First-principles data

## trigonal selenium, substitutional phosphorus, 5.56% P
r2SCAN+D3(BJ) results
unit-cell parameter a: 4.215 angstrom
c lattice constant: 5.025 angstrom
mean distance between the dopant and its 2 nearest neighbours: 2.273 angstrom
lattice volume change on a per-atom basis: -5.401 %

## Mo2CrN3 (space group P-6m2)
MACE-MPA-0 (machine-learned potential) results
elastic constant C44: 160.3 GPa
νH: 0.305

## ScB2N3 (space group C2/m), (100) slab, 5.3 Å film
LDA results
remark: doubtful: it includes the strain energy of another functional's geometry
surface energy σ: 0.4 J/m2

## In2GaPAs2 (space group Cm), (010) surface, 8.3 Å film
PBE0@PBE results
calculated minimum vertical band gap: 2.457 eV

## WC-type niobium nitride, (11-20) slab, 10.3 Å film
LDA results
remark: doubtful: it includes the strain energy of another functional's geometry
surface energy σ: 3.6 J/m2

## LuScTi2O7 (space group C2)
GGA-PBEsol results
E_f: -3.4 eV atom⁻¹

## BaTeS2 (space group P-421m), (100) surface, 14.4 Å film
r²SCAN results
electron affinity (EA): 4.0 eV

## Ga7AlSbP2As5 (space group Pm)
HSE06@PBE results
calculated band gap: 1.0 eV